Formula; Space group; System; Theory; Work function φ [eV]
Mo2V; I4/mmm; (001) surface, 13.8 Å thick layer; rev-vdW-DF2; 4.29